DFT results

When Ca$_7$Be (space group P-6m2) is calculated with DFT (r2SCAN), the volume is 37.9 Å^3/atom.

We ran HISS on ordered MnIn$_{0.5}$Ga$_{0.5}$ (space group P4/mmm) (on the lattice of Ti2InGa) and found that its DOS near E$_F$ (about ±0.2 eV) is 0.280 states/eV per atom, its spin polarization around the Fermi energy is -11.93 % and its maximum spin magnetic moment on a single atom is 4.384 μB.